Computed values

Calculations on Ba2LaO6Sb [Fm-3m, #225] with MACE-MPA-0+D3(BJ) (machine-learned potential) yield a volume of 16.4 Å³/atom.

Calculations on AgGaSSe [Pm] (-0.75% biaxial strain in the (010) plane) with PBE+D3(BJ) yield a lattice constant b of 3.812 Å, a lattice constant c of 10.33 Å, a density of 6.383 g/cm³, a mean distance to the nearest neighbour of 2.528 Å, a shortest distance from Ag to its first shell of neighbours of 2.506 Å and a strain normal to the (010) plane of 0.696 %.

With DFT (PBE), we obtain for La2O6ScTi [P4/mmm, #123] a density of 5.974 g/cm³, a mean distance to the nearest neighbour of 2.157 Å, a lattice constant a of 4.019 Å, a lattice constant c of 8.029 Å and a mean distance from the Sc site to its 6 nearest neighbours of 2.028 Å.

With DFT (PBEsol), we obtain for MgPbS2 [R3m, #160] a lowest optical phonon at the zone centre (negative if imaginary) of 28.22 cm⁻¹.

With DFT (PBE), we obtain for NbO8V2W [Cmm2, #35] a net moment of 0.23 μB/atom.

Calculations on ordered MoS1.5Te0.5 [P3m1, #156] ((0001) in-plane biaxial strain of -4.5%) with GW (G0W0@LDA) yield a calculated band gap of 0.83 eV.

Calculations on cubic ClCsO4 [F-43m, #216] with PET-OMat-S (machine-learned potential) (remark: without LO-TO splitting) yield a top optical phonon of 1011 cm-1.

Calculations on Eu3FeO [Pm-3m, #221] with WC yield a largest spin moment on one atom of 7.294 μB.

Calculations on NbO10Ta2V [Pm, #6] (-0.75% strain applied along the [001] axis) with HSEsol yield a calculated smallest direct gap of 3.140 eV.

With RPBE, we obtain for YScV2Si4S4 [I4mm] (+2.4% biaxial strain in the (001) plane) a density of states within about 0.4 eV of the Fermi level of 0.477 states/eV per atom.

With DFT (PBE), we obtain for a sheet of ordered MoS0.5Se1.5 (+4% uniaxial strain along the shortest lattice vector, other dimensions fixed) (remark: without LO-TO splitting) a top optical phonon of 393 cm-1.

Calculations on Pb6Se7Sn [R-3, #148] with SevenNet-0 (machine-learned potential) yield an energy of formation of -0.55 eV/atom.

Calculations on TiSSe [R3m] with r²SCAN+D3(BJ) yield a volume of 20.7 Å³/atom.

With MACE-MPA-0 (machine-learned potential), we obtain for N5NbTi3Zr [I4mm, #107] (remark: without LO-TO splitting) a top optical phonon of 565 cm-1.

With SevenNet-l3i5 (machine-learned potential), we obtain for BiFe2O6Ru [R3, #146] (remark: without LO-TO splitting) a top optical phonon of 546 cm-1.

Calculations on CoFePd2 [F-43m, #216] with DFT (PBE) yield a volume of 13.8 Å³/atom.